{"compound": "NaP15(1-10) surface", "space_group": "#2", "system": "top layer half a plane of P, then 2 P, 2 P, P, half a plane of P and 2 P, from the bulk band edges", "method": "HSE06", "E_vac − E_VBM [eV]": 6.15}
{"compound": "orthorhombic BeSiN2(010) surface", "system": "top layer BeSiN2, then BeSiN2, from the bulk band edges", "method": "HSE06", "CBM depth below vacuum [eV]": 1.08}
{"compound": "MgO", "system": "Ni_i diffusion, rock-salt, net charge 0", "method": "HSE06", "remark": "this method missed its lab check", "energy barrier for migration in three dimensions [eV]": 0.58}
{"compound": "CeNiSi2", "space_group": "#63", "method": "r²SCAN", "E_form [eV per atom]": -0.84}
{"compound": "diamond cubic Si", "space_group": "#227", "system": "substitutional Ge impurity adjacent to an interstitial C atom", "method": "r²SCAN", "(+/0) defect level above the top of the valence band [eV]": 0.13, "(0/-) defect level above the top of the valence band [eV]": 0.71}
{"compound": "β-Ga2O3", "space_group": "#12", "system": "Be substitutional on Ga adjacent to a Ga vacancy", "method": "HSE06", "remark": "Be_Ga–v_Ga(-4) may not be converged; Be_Ga–v_Ga can rearrange into a lower defect", "(3-/4-) defect level above the top of the valence band [eV]": 2.54, "(3-/4-) defect level below the bottom of the conduction band [eV]": 1.65}
{"compound": "Sc2Co12P7", "space_group": "#174", "method": "r²SCAN", "nearest-neighbour Co–P distance [Å]": 2.11, "nearest-neighbour Sc–P distance [Å]": 2.73}
{"compound": "SrTiO3", "system": "C_i diffusion, tetragonal, net charge +4", "method": "HSE06", "remark": "r2SCAN's value in the smaller cell, where this and the later corrections are taken, differs from the larger cell's by 0.23 eV; this method missed its lab check", "energy barrier for migration in three dimensions [eV]": 2.17}
{"compound": "SrCuSF", "space_group": "P4/nmm", "system": "interstitial H", "method": "r2SCAN with HSE06 band edges", "N_unpaired (q = +1)": 0.00, "N_unpaired (q = 0)": 1, "N_unpaired (q = -1)": 0.00}
{"compound": "Si2N2O", "space_group": "#36", "system": "F substitutional on O adjacent to a N-on-O antisite defect", "method": "HSE06", "remark": "F_O–N_O(-2) has rearranged away from the named sites", "(0/2-) defect level above the top of the valence band [eV]": 4.43, "(0/2-) defect level below the bottom of the conduction band [eV]": 2.18}
{"compound": "Ag2CdSiSe2S2", "space_group": "#5", "system": "Li substitutional on Cd, in the growth environment that most promotes this defect", "method": "r2SCAN with HSE06 band edges", "formation energy at the VBM for charge state 0 [eV]": 0.82, "formation energy at the VBM for charge state -1 [eV]": 0.97}
{"compound": "Cd3SeS2", "space_group": "Fdd2", "system": "Se on Cd's site, site 16b at 0.01 0.08 0.5, in the growth that favours it most", "method": "r2SCAN+rVV10 with HSE06 band edges", "formation energy at the VBM for charge state +2 [eV]": 0.68, "formation energy at the VBM for charge state +1 [eV]": 1.01, "formation energy at the VBM for charge state 0 [eV]": 1.65, "formation energy at the VBM for charge state -1 [eV]": 3.40, "formation energy at the VBM for charge state -2 [eV]": 5.28}
{"compound": "CaGe2VO7(001) surface", "space_group": "#5", "system": "top layer O, then O and CaV, from the bulk band edges", "method": "HSE06", "E_vac − E_VBM [eV]": 7.08}
{"compound": "Ca2NbMoO6(11-1) surface", "space_group": "#12", "system": "top layer CaO, then CaO, from the bulk band edges", "method": "HSE06", "E_vac − E_VBM [eV]": 2.86}
{"compound": "Pb2ZrTiO6", "space_group": "#160", "system": "interstitial Cr atom, in the growth environment that most promotes this defect", "method": "r2SCAN with HSE06 band edges", "remark": "further charges may be stable", "energy of defect formation with the Fermi level at the gap centre [eV]": 2.07}
{"compound": "La2ZnTiO6", "space_group": "#14", "system": "Mg substitutional on La, in the growth environment that most promotes this defect", "method": "r2SCAN with HSE06 band edges", "formation energy at the VBM for charge state +1 [eV]": 2.37, "formation energy at the VBM for charge state -1 [eV]": 3.60}